First-principles data

- delafossite AgInO₂, calcium on the indium site, 1 in 7: LDA (remark: doubtful) cell spin magnetic moment 0.075 μ_B, maximum local spin moment 0.006 μ_B
- RbLiHgF6 (P312): LDA DOS near E_F (about ±0.4 eV) 0.606 states/eV per atom
- MgLa2YCo (P4/mmm): r²SCAN lattice parameter along the a axis 5.199 angstrom, lattice constant c 5.580 angstrom
- In₇N₆As (P1, #1), neutral indium vacancy (site 5 of 7), 28-atom cell, from the pure elements: PBEsol formation energy E_f 2.77 eV
- CdSnAsSb (R3m), (11-20) surface, 8.9 Å film: HSE06 ionization potential 5.14 eV
- MgZn6Se7 (R3m), neutral Se vacancy (site 2 of 7), 42-atom cell, from the pure elements: r²SCAN formation energy E_f 3.84 eV
- Ti₅Se₄ (I4/m, #87), bromine on the selenium site, 1 in 12: r²SCAN DOS near E_F (about ±0.4 eV) 0.708 states/eV per atom
- In3GaAl8As12 (Cm): r²SCAN-L hole eff. mass (directional harmonic avg.) 0.238 m_0
- MgBeSi₂As₄ (I4̄, #82): HSE06 ΔH_f -0.32 eV per atom
- Zr2S3Se (Pmn21), sheet, 4 layers: rVV10 computed energy gap 0.67 eV
- ZrCl (P-3m1), sheet, 3 layers: HSE03 vacuum work function 4.46 eV
- Sc₄Mn₄Si₃Ge (Pm, #6): r²SCAN cell volume per atom 17.0 A^3/atom
- A15 Mo₃Pt, iridium on the platinum site, 25% Ir: r²SCAN lattice parameter along the a axis 4.981 angstrom, average distance from the dopant site to its 12 nearest neighbors 2.777 angstrom, ΔV_atom/V_atom -0.183 %
- InGa2Sn (P4/nmm): LDA (remark: doubtful) DOS near E_F (about ±0.4 eV) 0.504 states/eV per atom
- BaPt(112̄0) (P6₃/mmc, #194), 5.0 Å film: PET-OMat-S (machine-learned potential) surface formation energy 0.37 J/m^2
- In₃Sn (Pm3̄m, #221): r²SCAN (remark: doubtful) DOS near E_F (about ±0.4 eV) 0.520 states/eV per atom
- PtAu₃Ag₄ (P1̄, #2), neutral silver vacancy (next to 6 Ag, 5 Au and 1 Pt), 32-atom cell: HSE06 DOS near E_F (about ±0.4 eV) 0.272 states/eV per atom
- Ge₇SSe₂Te₄ (Cm, #8), neutral germanium vacancy (site 4 of 7), 42-atom cell, from the pure elements: HSE06 (remark: doubtful: it includes the strain energy of another functional's geometry) formation energy E_f 0.31 eV
- Ni₃MoAl₂B₄ (Cm, #8): SevenNet-l3i5 (machine-learned potential) (remark: doubtful: it relaxed to a cell whose proportions differ from the given one's by over 8%) modulus of rigidity (Hill average) 63.84 GPa, E_Hill 172.4 GPa, Γ-point frequency of the computational cell's topmost phonon branch 879.0 1/cm, E_mix (ref. Ni₂AlB₂ and Mo₂AlB₂, both Cmmm) 15.49 meV per atom, Poisson's ratio (Voigt–Reuss–Hill average) 0.350, polycrystalline longitudinal sound velocity 6.710 km/s
- Pt₄Cu₂Al₉ (P3m1, #156): rev-vdW-DF2 DOS near E_F (about ±0.4 eV) 0.200 states/eV per atom
- Sn₂GeSi₃C₂ (Pmm2, #25): LAK DOS near E_F (about ±0.4 eV) 0.205 states/eV per atom
- FeCo₇Ni₂ (P3m1, #156), zinc on the cobalt site (site 3 of 7), 14.3% Zn: MGGAC DOS near E_F (about ±0.4 eV) 0.619 states/eV per atom, spin polarisation in the vicinity of the Fermi level -56.17 %, maximum local spin moment 2.806 μ_B
- ZrMoSe4 (Cm), sheet, 2 layers: r²SCAN+D3(BJ) mean distance to the closest neighbouring atom 2.586 angstrom, geometric thickness (center to center of the outermost atoms) 9.882 angstrom, average spacing between neighboring layers 6.440 angstrom
- Mg₂CdZnSe₄(112̄0) (P3m1, #156), 8.3 Å film: HSE06 computed E_g (direct) 3.069 eV